Calculated properties

Formula; Symmetry; Theory; Bulk modulus [GPa]
W3GaC2; P6_3/mmc; PET-OMat-S (machine-learned potential); 223
Ta4VMn5; P4/mmm; HSE; 255